Formula	Space group	Case	Theory	Remark	Result
monoclinic CsRbH2Te2	#6	1 + 1 superlattice	r2SCAN+D3(BJ)-ATM	-	mean clamped-ion dielectric constant 3.199; n∞ (orientational average) 1.789
VSe2H	-	sheet, two layers, parallel, Se over V	rVV10	-	electron affinity (EA) 4.59 eV
Ca2In2S5	-	isolated sheet, two layers, parallel, S over a deeper S	rVV10	-	calculated smallest valence-to-conduction band gap at the same k-point 0.507 eV
orthorhombic Al4N2PAs	#38	-	PET-OMat-S (machine-learned potential)	-	cell volume per atom 15.5 Å^3/atom
rhombohedral NbMoSe4	#160	1 + 1 superlattice	r2SCAN+D3(BJ)	-	density 6.636 g cm⁻³; average nearest-neighbor distance 2.561 angstrom; lattice constant a 3.383 angstrom; cell length c 38.23 angstrom; mean separation ⟨d⟩ between molybdenum and its 6 closest neighbors 2.542 angstrom; mean separation ⟨d⟩ between niobium and its 6 closest neighbors 2.580 angstrom
CaMg2Sb2	I4/mmm	-	DFT (PBEsol)	-	calculated energy band gap 0.00 eV
orthorhombic Sn2MoWO8	#44	1 + 1 superlattice	r2SCAN meta-GGA	doubtful: the gap is so narrow that the bands may be crossed or inverted	calculated energy band gap 0.05 eV
trigonal Ir2TeSeF2	#156	1 + 1 superlattice	PET-MAD-S 1.6+D3(BJ) (machine-learned potential)	-	cell volume per atom 17.7 Å^3/atom